First-principles data

Tl3Y3HfS8 (R-3m)
functional: r²SCAN+rVV10
distance between the nearest hafnium and sulfur atoms: 2.58 angstrom
distance between the nearest yttrium and sulfur atoms: 2.71 angstrom
distance between the nearest thallium and sulfur atoms: 3.19 angstrom

rhombohedral Cu3Pd3Te8 (R-3m, no. 166)
functional: r²SCAN+rVV10
distance between the nearest copper and tellurium atoms: 2.53 angstrom
distance between the nearest palladium and tellurium atoms: 2.70 angstrom

rhombohedral SrRuGa2 (R-3m, no. 166)
functional: r²SCAN
distance between the nearest ruthenium and gallium atoms: 2.53 angstrom
distance between the nearest strontium and gallium atoms: 3.30 angstrom

La2Ru5Si4 (Fmmm)
functional: r²SCAN
distance between the nearest ruthenium and silicon atoms: 2.31 angstrom
La–La nearest-neighbor distance: 3.32 angstrom

trigonal CeMnBr6 (P-31m, no. 162)
functional: r²SCAN+U+rVV10
distance between the nearest manganese and bromine atoms: 2.69 angstrom
distance between the nearest cerium and bromine atoms: 2.79 angstrom

orthorhombic Ca2AcNbN4 (Pmn2_1, no. 31)
functional: r²SCAN
distance between the nearest niobium and nitrogen atoms: 1.92 angstrom
distance between the nearest calcium and nitrogen atoms: 2.30 angstrom
distance between the nearest actinium and nitrogen atoms: 2.43 angstrom

hexagonal Ba2Au12Al7 (P-6, no. 174)
functional: r²SCAN
distance between the nearest gold and aluminum atoms: 2.57 angstrom
distance between the nearest barium and gold atoms: 3.34 angstrom

monoclinic Pd4Pt2Au (C2/m, no. 12)
functional: r²SCAN
Pd–Pd nearest-neighbor distance: 2.76 angstrom
distance between the nearest palladium and platinum atoms: 2.76 angstrom
Pt–Pt nearest-neighbor distance: 2.76 angstrom
distance between the nearest palladium and gold atoms: 2.78 angstrom